First-principles data

## BaLu2O4 (Pnma)
r²SCAN results
remark: with a line 96% as strong at 276 cm⁻¹
phonon frequency ω of the strongest Raman-active mode with 120 < ω < 400 cm⁻¹: 293 cm⁻¹

## Ho3ScO6 (Ia-3), window: 120 400
r²SCAN results
remark: with a line 80% as strong at 319 cm⁻¹
phonon frequency ω of the strongest Raman-active mode with 120 < ω < 400 cm⁻¹: 384 cm⁻¹